DFT results

Crystal & Symmetry & Case & Method & ⁷Li isotropic hyperfine coupling constant [MHz] & Axial component b of the ⁷Li hyperfine tensor (A∥ = A_iso + 2b) [MHz] & Nuclear quadrupole coupling constant of lithium-7 [MHz] & Integrated spin magnetization in the atom's Voronoi volume [electrons] \\
\hline
wurtzite AlN & P63mc & Li on Al's site next to Ti on Al's site, charge -2, spin 1/2, about Cs symmetry, nucleus: Li with 4 N at 1.99 to 2.08 Å, part of the defect, 2.9 Å from the atom with the most spin & DD-PBE0 on HSE06 geometries & -0.27 & 1.20 & -0.12 & 0.004 \\